Computed values

Al2Se3 [#156], 2D form, 1 layer | r²SCAN+rVV10 | energy of cleavage: 0.35 J m⁻²
KBO2 [R-3c], Sn substituting for B, 1 in 12 | TASK | M_tot per cell: 1 μ_B | largest atomic spin magnetic moment: 0.316 μ_B